Computed values

Calculations on Nb(CO) adsorbate on NbSi2(10-12), Si-terminated with rev-vdW-DF2 (remark: the surface itself rearranges) yield a nearest-neighbour Nb_ads–Si_surf distance of 2.52 angstrom, a shortest bond from adsorbate Nb to surface Nb of 2.76 angstrom, a nearest-neighbour C_ads–Si_surf distance of 1.83 angstrom, a nearest-neighbour C_ads–Nb_surf distance of 2.26 angstrom, an adsorbate Nb–C bond length of 2.15 angstrom and an adsorbate Nb–O bond length of 1.97 angstrom.